Compound  Case  Theory  Remark  Result
ZnO with 4.17% cation-site Hf doping compensated by 4.17% cation-site vacancies in the layered-hexagonal (h-BN-type) phase, layers held planar  σ = 0, single SQS configuration, Zn<sub>44</sub>Hf<sub>2</sub>O<sub>48</sub>  DFT-LDA  not checked against measurements  lattice parameter a 3.383 angstrom; cell parameter c 4.425 angstrom
Cl loss from adsorbed Si<sub>2</sub>Cl<sub>6</sub> to give SiCl<sub>2</sub>SiCl<sub>3</sub>* and Cl* on the Co/Si termination of CoSi(100) in the presence of preadsorbed Si (13.7 atoms nm⁻²)  slab cell with a surface area of 1.17 nm²  RPBE//rev-vdW-DF2  the reactant is unbound in this method, so this means little  transition-state energy relative to the adsorbed reactant 0.90 eV
a Si dangling bond (backed by two Si and one Ge) near the interface of SiO2 on Si0.5Ge0.5(001) strained to Si  0.8 Å into the Si0.5Ge0.5 from interface 2, total charge 0, reaction: Si• + HCl → Si-Cl + H  RPBE  one path at one site in one model; a route with other bond changes is lower; the released atom ends up bonded, not free; more than one step, with one saddle converged; not checked against measurements  E<sub>TS</sub> relative to neutral DB + HCl(g) 2.25 eV
OH-terminated α-cristobalite SiO<sub>2</sub>(101) with 4.9 single Si-OH groups per nm²  band of the symmetric C-H stretch of CH3 bonded to C (6 modes per cell) at the reacting site after the step O-H* + Hf(OiPr)4 → O-Hf(OiPr)3* + iPrOH, 1.6 nm² per periodic cell  rev-vdW-DF2  not checked against measurements; the product may have lower forms  out-of-plane IR intensity per cell 22 km/mol